DFT results

compound  space group  system  theory  remark  result
CaPdSb  Pnma  -  r2SCAN+rVV10  -  net magnetic moment μ 0.00 μ_B/atom
NaLaAu2Sb2  P-3m1  -  r2SCAN+rVV10  -  theoretical density 8.72 g/cm³; cohesive energy per atom 3.88 eV atom⁻¹; N(EF) 0.079 per eV per atom
Cu2MgGeSe4  Pc  -  DD-r2SCANH with spin-orbit coupling  -  smallest vertical gap relative to the band gap Eg, both from DD-r2SCANH 0.00 eV
RaHf4S8  R3m  -  r²SCAN  -  majority-minus-minority spin polarisation of the current 0.0 %; free-carrier plasma frequency along the direction where it is highest 3.53 eV; ρλ figure of merit 31.0 10⁻¹⁶ Ω m²; resistivity–mean free path product along the most favorable axis 20.7 10⁻¹⁶ Ω m²; rms group velocity of electrons at the Fermi energy 5.05 10⁵ m/s
BaSnF6  R-3  temperature: 300  Boltzmann equation in PET-MAD, on a structure that the potential relaxed and DFT didn't  -  average phonon thermal conductivity at 300 K from Boltzmann transport with an ML potential 1.87 W/(m K); κL along the highest-κL direction (BTE, MLIP, 300 K) 2.36 W/(m K); LTC in the most thermally resistive direction at 300 K from the phonon Boltzmann equation with MLIP force constants 1.63 W/(m K); anisotropy factor κ_lat(max)/κ_lat(min) at T = 300 K from the BTE with MLIP force constants 1.45; orientation-averaged phonon thermal conductivity at 300 K excluding phonon-isotope scattering (BTE with MLIP force constants) 1.88 W/(m K); MLIP-BTE average phonon linewidth normalized by frequency at 300 K 3.7 %
RbKO  Pnma  -  r²SCAN  -  net magnetic moment μ 0.00 μ_B/atom
LaY2SnPo2  P-3m1  -  r2SCAN+rVV10  -  theoretical density 7.22 g/cm³; ΔE vs. competing phases 14 meV/atom; cohesive energy per atom 4.79 eV atom⁻¹; N(EF) 0.36 per eV per atom
KCrTe  P4/nmm  -  r2SCAN+rVV10  or more  hole effective mass in the heaviest direction 50 m_0
InGeSe  R-3m  -  G0W0 with spin-orbit coupling  -  computed electronic band gap 0.96 eV
Ca4Tl3F2  I4/mmm  -  r2SCAN+rVV10  -  net magnetic moment μ 0.00 μ_B/atom
K2AsP2  Fmmm  -  HSE  -  computed minimum direct band gap 1.15 eV
Sr2LaP2  P-3m1  -  r2SCAN+rVV10  -  net magnetic moment μ 0.00 μ_B/atom